Simulation summary

With r2SCAN meta-GGA, we obtain for O vacancy with 2 added F atoms near the amorphous HfO2/amorphous SiO2 interface (depth in a-HfO2 = 0.3 Å, relative to interface 1) (remark: one site in one model; a lower structure may be missing; not checked against measurements) a binding energy, positive = bound, referenced to 2 separate F interstitial atoms 4.8 Å into the amorphous SiO2, at E_F = E_V(a-HfO2) of 3.47 eV and a BE (positive if bound) vs. 2 separate interstitial F 4.8 Å into a-SiO2, E_F at the a-HfO2 gap centre of 5.64 eV.